Calculated properties

reaction RuO(PhEt)* → Ru(PhEt)* + O* on Ru(10-11), PhEt: ethylbenzene / RPBE//rev-vdW-DF2 (remark: this method puts whole depositions too far uphill) / energy of reaction with all species adsorbed separately -1.00 eV
bare (110) face of molybdenum, reaction InCp → In* + C5H5* (InCp = (cyclopentadienyl)indium), cell footprint 1.12 nm² / rev-vdW-DF2//r2SCAN+rVV10 (remark: not checked against measurements) / reaction energy with the products still adsorbed, referenced to the separated reactants -3.58 eV